DFT results

Within r²SCAN on HSE06 geometries, a F–Cl defect pair (Fᵢ–Cl_{O}) in monoclinic ZrO₂ [No. 14] (charge -1, spin 1/2, on the O site with 3 Zr at a mean 2.09 Å, about C1 symmetry, nucleus: Zr with 6 O at 2.12 to 2.30 Å and 1 Cl at 2.48 Å, with the most spin) (remark: not checked against measurements) is found to have an e²qQ/h (⁹¹Zr) of -25.1 MHz.